* RuNiGeSi (space group P21), neutral Ge vacancy, 32-atom cell, from the pure elements: PET-OMAD-S (machine-learned potential) formation enthalpy 1.5 eV
* Ti8C5 (space group No. 166), neutral nitrogen interstitial, Ti-rich case, periodic cell with 26 atoms: SevenNet-l3i5 (machine-learned potential) formation enthalpy -3.7 eV
* PbSiC2 (space group P-4m2), neutral Si vacancy, 32-atom cell, from the pure elements: PBE+D3 formation enthalpy 7.3 eV
* zinc-blende SnC, neutral carbon vacancy, Sn-rich case, periodic cell with 32 atoms: SevenNet-l3i5 (machine-learned potential) formation enthalpy 1.3 eV
* face-centered cubic Hf, neutral carbon interstitial, 27-atom cell, μ_i = μ_i(pure element): r²SCAN (remark: doubtful: it includes the strain energy of another functional's geometry) formation enthalpy -2.4 eV
* MgSn2O3 (space group No. 11), neutral magnesium vacancy, 24-atom cell, μ_i = μ_i(pure element): PBE+D3(BJ) (remark: doubtful) formation enthalpy 4.4 eV
* FeSi-type RuSi, neutral silicon-on-ruthenium antisite defect, Si-rich case, periodic cell with 32 atoms: GGA-PBE formation enthalpy 0.9 eV
* Ge6Si (space group C2/m), neutral Ge vacancy (site 5 of 6), 56-atom cell, Ge-rich: GGA-PBE (remark: doubtful) formation enthalpy 2.1 eV
* CdAs2O6 (space group No. 162), neutral oxygen self-interstitial, 27-atom cell, μ_i = μ_i(pure element): r²SCAN (remark: doubtful: it includes the strain energy of another functional's geometry) formation enthalpy 2.3 eV
* RhPd2 (space group No. 164), neutral palladium vacancy, Pd-rich case, periodic cell with 27 atoms: GGA-PBE formation enthalpy 1.3 eV
* SnSi3C4 (space group P-43m), neutral C vacancy, 32-atom cell, from the pure elements: GGA-PBE formation enthalpy 2.6 eV
* ZnO (space group P42/mnm), neutral Zn vacancy, 32-atom cell, Zn-rich: GGA-PBE formation enthalpy 5.2 eV